Simulation summary

r2SCAN+rVV10 predicts that the LiF(100) [Fm3̄m]/Ba₂ZrO₄(001) [I4/mmm] interface has a work of separation per unit area of 0.516 J m⁻², a shortest nearest-neighbor distance across the interface of 1.92 Å and a dipole-induced potential shift at the interface of 0.643 eV.
r2SCAN+rVV10 gives the Co₂Si(001) [Pnma]/NbB₂(101̄1) [P6/mmm] interface a work of separation per unit area of 3.79 J m⁻², a shortest nearest-neighbor distance across the interface of 1.96 Å and a contact potential difference of 0.243 eV.
r2SCAN+rVV10 predicts that the Pt(111) [Fm3̄m]/SnSe(100) [Pnma] interface (remark: this method failed a lab check: work of separation) has a work of separation per unit area of 1.58 J m⁻².
r2SCAN+rVV10 gives the SrF₂(110) [Fm3̄m]/BaTiO₃(010) [Amm2] interface a work of separation per unit area of 0.874 J m⁻², a shortest nearest-neighbor distance across the interface of 2.40 Å and a dipole-induced potential shift at the interface of -1.42 eV.
r2SCAN+rVV10 gives the IrO₂(100) [P4₂/mnm]/AlN(112̄0) [P6₃mc] interface, fit 2 (remark: this method failed a lab check: work of separation) a work of separation per unit area of 2.45 J m⁻².
r2SCAN+rVV10 gives Pt(001) in contact with Y₂Si₂O₇(110) (remark: this method failed a lab check: a work of adhesion's change between two substrates) an interface separation energy of 1.17 J m⁻², a W_ad (capped at 2γ_metal) of 1.17 J m⁻² and an equilibrium wetting angle θ_eq of 122 °.
r2SCAN+rVV10 gives the MgAl₂O₄(111) [Fd3̄m]/LiCoO₂(0001) [R3̄m] interface, fit 3 a work of separation per unit area of 3.60 J m⁻², a shortest nearest-neighbor distance across the interface of 1.71 Å and a dipole-induced potential shift at the interface of 2.66 eV.
r2SCAN+rVV10 gives the CdTe(100) [F4̄3m]/MgTa₂O₆(100) [P4₂/mnm] interface a work of separation per unit area of 0.422 J m⁻², a shortest nearest-neighbor distance across the interface of 2.43 Å and a dipole-induced potential shift at the interface of -0.155 eV.
r2SCAN+rVV10 predicts that Cr(110) in contact with ZrSiO₄(101) (remark: this method failed a lab check: a work of adhesion's change between two substrates) has an interface separation energy of 1.47 J m⁻², a W_ad (capped at 2γ_metal) of 1.47 J m⁻² and an equilibrium wetting angle θ_eq of 122 °.
r2SCAN+rVV10 predicts that the NaCl(100) [Fm3̄m]/La₄Ti₃O₁₂(101̄4) [R3̄] interface has a work of separation per unit area of 0.536 J m⁻², a shortest nearest-neighbor distance across the interface of 2.22 Å and a dipole-induced potential shift at the interface of -0.586 eV.
r2SCAN+rVV10 gives the KCl(110) [Fm3̄m]/RbLaO₂(0001) [R3̄m] interface, fit 3 a work of separation per unit area of 0.156 J m⁻², a shortest nearest-neighbor distance across the interface of 3.25 Å and a dipole-induced potential shift at the interface of 0.248 eV.
r2SCAN+rVV10 predicts that the ZnS(111)B [F4̄3m]/Sm₂O₂S(0001) [P3̄m1] interface, fit 3 has a work of separation per unit area of 1.08 J m⁻², a shortest nearest-neighbor distance across the interface of 1.86 Å and a dipole-induced potential shift at the interface of -0.0400 eV.